At the HSE06 level, the F(C)–Ti(Si) complex in 4H-SiC (4H polytype, charge 0, spin 1/2, on the hexagonal site of Si and the quasi-cubic site of C, about Cs symmetry, nucleus: Si with 3 C at 1.86 to 1.93 Å, 2.88 Å from the atom with the most spin, mean of 2 alike) shows a Voronoi spin population of the atom of 0.088 electrons, a site-projected net spin of s character (PAW sphere) of 0.007 electrons, a l = 1 component of the spin population in the atom's PAW sphere of 0.029 electrons and a d-orbital spin population in the atom's PAW sphere of 0.005 electrons.
At the r²SCAN on r²SCAN+rVV10 geometries level, a C atom (in CH2; bonded to 2 H, and to 3 Cu of the surface) of the adsorbed product of the step Me* → CH2* + H* (earlier: Me is adsorbed alone) on bare Cu(111) surface (adsorption density 1.14 nm⁻²) (remark: the product may have lower forms) shows a Bader effective charge of carbon in the ground state of -0.59 e, a q_Bader(C) with the core hole (hole charge included) of -1.25 e and a screening electrons gained by the adsorbate with the core hole (Bader count, which overstates charge transfer) of 0.97.
At the vdW-DF2 level, SiMe3Cl adsorbed on TiN(111), with a full layer of F in the places of the next N (coverage 1.08 × 10¹⁴ cm⁻², molecular state) (remark: not checked against measurements; an idealized termination; at best metastable, as a reacted form is lower in r2SCAN+rVV10) shows an adsorption energy E_ads (negative = exothermic) of -0.36 eV.
According to ωB97M-V//ωB97X-D3(BJ), the gas-phase abstraction WO2Cl2 + SiCl3 → WO2Cl + SiCl4 (remark: this method missed its lab check on transition metals' reaction enthalpies; strong spin-orbit coupling is left out) has a ΔH_rxn at 298 K of -27.1 kJ/mol, a reaction Gibbs free energy (T = 100 °C, p = 1 bar) of -25.5 kJ/mol, a reaction Gibbs free energy (T = 200 °C, p = 1 bar) of -24.9 kJ/mol, a reaction Gibbs free energy (T = 300 °C, p = 1 bar) of -24.2 kJ/mol and a reaction Gibbs free energy (T = 400 °C, p = 1 bar) of -23.5 kJ/mol.
According to HSE06, an O vacancy with added F near the interface of amorphous SiO2 on amorphous InGaZnO4 (0.3 Å into the amorphous SiO2 from interface 1) (remark: one site in one model; a nearby site is lower; a lower state of another sort isn't counted; not checked against measurements) has a F dissociation energy to interstitial F 3.8 Å into a-SiO2, EF at the VBM of a-InGaZnO4 of 3.34 eV.
According to rev-vdW-DF2, the reaction MoHCp(CO)3* → MoCp(CO)3* + H* on Mo(110) precovered with 11.4 O per nm² (1.75 nm² cell) (remark: this method missed its lab check on clean surfaces' barriers; a bond is so stretched that an adsorbate may be little more than its pieces; it may split as it lands; the layer has a lower arrangement that the search missed) has an activation energy from the adsorbed reactant of 0.64 eV.
According to LAK on r²SCAN geometries, an O atom (bonded to 2 Ga and 1 Zn; 2.48 Å from the defect) at interstitial H (charge -1; as H on metal; nearest metals Zn at 1.6 Å, Ga at 1.8 Å, Zn at 2.4 Å, Ga at 3.0 Å and Zn at 3.1 Å) in amorphous gallium-zinc oxide (1:1 Ga:Zn) (remark: such values missed their lab check; a learned potential made the glass; usually not the lowest form at this charge) has a NQCC C_Q for ¹⁷O of 4.13 MHz.
According to r²SCAN+rVV10, Pt(Ga) in GaAlSb2 in P-4m2 (alloy with an ordered atomic arrangement) has a Bader charge on Pt for defect charge state q = 0 of -0.75 e and a Bader charge on Pt for defect charge state q = -2 of -0.84 e.
According to optB88-vdW//rev-vdW-DF2, CH2CHCH2 on the Ni/Si-terminated NiSi(010) surface (b < a < c setting) (remark: the same calculation in rev-vdW-DF2 missed its lab check) has a formation energy referenced to gas-phase CH4 and H2 of 1.62 eV.
According to ωB97X-D3(BJ), the reactant adduct in the vapor-phase ligand-exchange step RhHCl2 + BH3 → RhH2Cl + BH2Cl (triplet state) has a ΔS with respect to the free reactants at 298 K and 1 bar of -149.9 J/(mol K), a length of the extra rhodium-boron bond connecting the two reaction partners of 2.01 Å, a Mayer bond order of the additional Rh–B bond between the two reactants of 0.65, a length of the extra rhodium-hydrogen bond connecting the two reaction partners of 1.98 Å, a Mayer bond order of the additional Rh–H bond between the two reactants of 0.20 and a length of the extra hydrogen-boron bond connecting the two reaction partners of 1.35 Å.
According to r2SCAN, a Ga atom (with a share of the trapped electrons; neighbours O at 1.92, 1.95 and 1.97 Å; H at 1.95 Å; nearest metal Ga at 2.48 Å; 1.46 Å from the defect) at an O vacancy holding one H (charge -1; as H on metal; the missing O was bonded to 3 Ga; nearest metals Ga at 1.5 Å, Ga at 1.8 Å, Ga at 2.2 Å, Ga at 3.3 Å and Ga at 3.4 Å) in Ga2O3 with an amorphous structure (remark: such values missed their lab check; a learned potential made the glass; metals trap two of the electrons) has a ⁷¹Ga C_Q of -23.2 MHz and an EFG asymmetry parameter η of 0.47.
According to PBE0-D3(BJ)//ωB97X-D3(BJ), gaseous CoCp(thf) (name: (cyclopentadienyl)(tetrahydrofuran)cobalt) (remark: not checked against measurements; the ion is at best metastable) has an anion VDE (anion is a weakly bound complex of fragments) of 1.24 eV.
At the r²SCAN ΔSCF on r²SCAN+rVV10 geometries level, a surface N atom (bonded to 4 Al; 0.1 Å below the adsorbate-free surface's top heavy atom) beside the adsorbed product of the step TiCl4 → TiCl3* + Cl* on bare AlN (10-10) substrate (adsorption density 1.08 nm⁻²) (remark: its lab check passed, but had no case like this; the product may have lower forms) shows a N 1s binding energy (referenced to the vacuum level of the adsorbate-free surface, calibrated to one measured line) of 401.02 eV, a N 1s core-level shift with respect to the substrate line of -0.09 eV, a N 1s initial-state shift vs. the substrate line of -0.18 eV and a N 1s final-state shift vs. the substrate line of 0.09 eV.
According to HSE06 on r²SCAN geometries, Pb dopant on the Si lattice site at the Shockley partial with 90° between its line and Burgers vector in Si in Fd-3m (Burgers vector 1/6⟨112⟩, line along ⟨110⟩, glide plane (111), core structure: glide set, with the single-period reconstruction, one defect per 15.4 Å of line) (remark: not checked against measurements) has an equilibrium charge state q at the dislocation core for EF = E_VBM + Eg/2 of 0.00 e and an equilibrium charge state q in the bulk for EF = E_VBM + Eg/2 of 0.00 e.
At the PBEsol ΔSCF on r²SCAN+rVV10 geometries level, a surface Hf atom (bonded to 6 O, and to C and Zn of the adsorbate; 1.6 Å below the adsorbate-free surface's top heavy atom) beside intact adsorbed ZnMe2 on HfO2(-111) (monoclinic, hydroxylated, 2.3 terminal OH nm⁻² + 2.3 bridging OH nm⁻²) (adsorption density 0.76 nm⁻²) (remark: its lab check passed, but had no case like this; its calibration, in a metal, may not carry over; less sure for a transition metal in a compound) shows a Hf 4f7/2 binding energy (referenced to the vacuum level of the adsorbate-free surface, calibrated to one measured line) of 21.14 eV.
According to RPBE, a single Mo atom adsorbed on the Co(0001) surface at 1/4 ML I coverage (remark: not checked against measurements; the adatom is metastable, as it's lower once it enters or rearranges the surface; it may sink or react before it hops; it has partly or wholly broken a bond of the surface; functionals disagree on its spin; the added element's arrangement is assumed) has a surface migration energy by the hopping mechanism, easiest direction of 0.199 eV.